DFT results

We ran r²SCAN on Na3Cd2PaS6 (C2/m) and found that its hole mass (along b) is 0.89 m_e, its hole mass (at 5° from a) is 1.1 m_e and its hole mass (at 5° from the normal to the ab plane) is 4.9 m_e.